DFT results

| Formula | Space group | Functional | Result | experiment |
|---|---|---|---|---|
| Li2LaPrO2Te2 | P4mm | r2SCAN shifted to the HSE06 gap | refractive index at 589 nm (across c) 2.57; refractive index at 589 nm (along c) 2.47 | - |
| InSbS4 | #10 | r2SCAN+rVV10 shifted to the HSE06 gap | refractive index at 589 nm (at 15° from c) 2.96; refractive index at 589 nm (along b) 3.11; refractive index at 589 nm (at 15° from a) 3.19 | - |
| RbNaInBr3 | #11 | r2SCAN+rVV10 shifted to the HSE06 gap | refractive index at 589 nm (at 27° from c) 1.83; refractive index at 589 nm (along b) 1.87; refractive index at 589 nm (at 32° from a) 1.88 | - |
| CaGeS2 | #31 | r2SCAN shifted to the HSE06 gap | refractive index at 589 nm (along a) 3.89; refractive index at 589 nm (along b) 3.12; refractive index at 589 nm (along c) 3.11 | - |
| Ca3BiP | #127 | r2SCAN shifted to the HSE06 gap + SOC | refractive index at 589 nm (across c) 3.97; refractive index at 589 nm (along c) 4.12 | - |
| ZnMnSe2 | #160 | r2SCAN shifted to the HSE06 gap | refractive index at 589 nm (across c) 2.61; refractive index at 589 nm (along c) 2.58 | - |
| BaBi2Ta2O9 (barium bismuth tantalate) | #139 | r2SCAN shifted to the HSE06 gap + SOC | refractive index at 589 nm (across c) 2.41; refractive index at 589 nm (along c) 2.33 | - |
| PbSb2O6-type CaSb2O6 | P-31m | r2SCAN shifted to the HSE06 gap | refractive index at 589 nm (across c) 1.86; refractive index at 589 nm (along c) 1.79 | - |
| RbCdIrCl6 | #149 | r2SCAN+rVV10 shifted to the HSE06 gap | refractive index at 589 nm (across c) 1.84; refractive index at 589 nm (along c) 1.80 | - |
| K2ZrI6 | R-3 | r2SCAN+rVV10 shifted to the HSE06 gap | refractive index at 589 nm (across c) 2.31; refractive index at 589 nm (along c) 2.38 | - |
| Cs2InAs | #38 | r2SCAN+rVV10 shifted to the HSE06 gap | refractive index at 589 nm (along a) 3.54; refractive index at 589 nm (along b) 2.12; refractive index at 589 nm (along c) 2.88 | - |
| Na2AcNpO6 | P21/c | r2SCAN shifted to the HSE06 gap + SOC | refractive index at 589 nm (at 18° from c) 2.08; refractive index at 589 nm (at 16° from a) 2.08; refractive index at 589 nm (along b) 2.09 | - |
| YRhNpO6 | #163 | r2SCAN shifted to the HSE06 gap | refractive index at 589 nm (across c) 2.63; refractive index at 589 nm (along c) 2.26 | - |
| K2InGaF6 | R-3 | r2SCAN shifted to the HSE06 gap | refractive index at 589 nm (across c) 1.63; refractive index at 589 nm (along c) 1.66 | - |
| K2Cr2O7 (potassium dichromate) | #15 | r2SCAN shifted to the HSE06 gap | refractive index at 589 nm (at 33° from a) 1.93; refractive index at 589 nm (along b) 1.98; refractive index at 589 nm (at 31° from c) 2.02 | K2Cr2O7 (P-1): refractive index = 1.738 (single index listed) |
| Rb3TlO3 | C2/m | r2SCAN shifted to the HSE06 gap | refractive index at 589 nm (at 34° from a) 1.83; refractive index at 589 nm (at 44° from c) 1.99; refractive index at 589 nm (along b) 1.99 | - |